Crystal & Symmetry & System & Functional & Defect formation energy [eV] \\
\hline
Ag4TeO5 & C2/c & neutral O vacancy, O-rich & DFT-r2SCAN & 1.40 \\